LDA run on orthorhombic K2CsBr3 in Immm, #71, v_Br⁰ center (site 2 of 2), calculated in a cell of 30 atoms (remark: doubtful: the moment doesn't fit the electron count, so bands are partly filled on this k-mesh) finished: net spin magnetization integrated over the cell = 0.750 Bohr magnetons, maximum atom-resolved spin moment = 0.019 Bohr magnetons
PBEsol run on rhombohedral AgCl in R3m, #160, S_Cl center (site 2 of 3), 1-in-12 replacement (remark: doubtful) finished: net spin magnetization integrated over the cell = 0.484 Bohr magnetons, maximum atom-resolved spin moment = 0.114 Bohr magnetons
HISS run on cubic ZnAgPd2 in Fm-3m, #225, Co_Pd center, 1-in-16 replacement (remark: doubtful) finished: net spin magnetization integrated over the cell = 2.923 Bohr magnetons
rVV10 run on TiS3 in P21/m, Ir substituting for S (site 2 of 3), 1 in 24 finished: net spin magnetization integrated over the cell = 0.944 Bohr magnetons, maximum atom-resolved spin moment = 0.417 Bohr magnetons
HSE12s run on cubic Mo2Y2O7 in Fd-3m, #227, W_Mo center, 1-in-8 replacement finished: net spin magnetization integrated over the cell = 16 Bohr magnetons, maximum atom-resolved spin moment = 1.764 Bohr magnetons
LDA run on rock-salt ZnO in Fm-3m, P substituting for O, 1 in 27 finished: net spin magnetization integrated over the cell = 0.940 Bohr magnetons, maximum atom-resolved spin moment = 0.359 Bohr magnetons
PBEsol run on orthorhombic GaInBAs3 in Imm2, #44, Cd_In center, 1-in-5 replacement (remark: doubtful) finished: net spin magnetization integrated over the cell = 0.368 Bohr magnetons, maximum atom-resolved spin moment = 0.035 Bohr magnetons
HLE16 run on orthorhombic NbTa2K3O9 in Cmmm, #65, F_i⁰ center, calculated in a cell of 30 atoms finished: net spin magnetization integrated over the cell = 1 Bohr magnetons, maximum atom-resolved spin moment = 0.747 Bohr magnetons
r2SCAN run on Ag2PtF6 in R-3, Zn substituting for Ag, 1 in 8 finished: net spin magnetization integrated over the cell = 1 Bohr magnetons, maximum atom-resolved spin moment = 0.225 Bohr magnetons
r2SCAN+rVV10 run on monoclinic SnCdGeO5 in C2/c, #15, v_Sn⁰ center, calculated in a cell of 32 atoms finished: net spin magnetization integrated over the cell = 4 Bohr magnetons, maximum atom-resolved spin moment = 0.909 Bohr magnetons
r2SCAN run on rhombohedral RhScSr3O6 in R-3c, #167, La_Sr center, 1-in-12 replacement finished: net spin magnetization integrated over the cell = 1 Bohr magnetons, maximum atom-resolved spin moment = 0.355 Bohr magnetons
r2SCAN+rVV10 run on rhombohedral TiInTl2Cl6 in R-3, #148, Mn_Ti center, 1-in-4 replacement finished: net spin magnetization integrated over the cell = 7 Bohr magnetons, maximum atom-resolved spin moment = 4.519 Bohr magnetons
TM run on InGa2Al5N8 in Pmm2, neutral Al vacancy (site 3 of 4), 32-atom cell (remark: doubtful: the moment doesn't fit the electron count, so bands are partly filled on this k-mesh) finished: net spin magnetization integrated over the cell = 0.856 Bohr magnetons, maximum atom-resolved spin moment = 0.097 Bohr magnetons
r2SCAN+D4 run on AlPSiS, neutral Si-on-Al antisite in a sheet, 48-atom cell (remark: doubtful) finished: net spin magnetization integrated over the cell = 0.490 Bohr magnetons, maximum atom-resolved spin moment = 0.020 Bohr magnetons
PBEsol run on chalcopyrite CuGaS2 in I-42d, Sb substituting for S, 1 in 16 (remark: doubtful) finished: net spin magnetization integrated over the cell = 0.102 Bohr magnetons, maximum atom-resolved spin moment = 0.018 Bohr magnetons
r2SCAN run on tetragonal MnTl2NaCl6 in I4/m, #87, Pb_Na center, 1-in-5 replacement finished: net spin magnetization integrated over the cell = 21 Bohr magnetons, maximum atom-resolved spin moment = 3.971 Bohr magnetons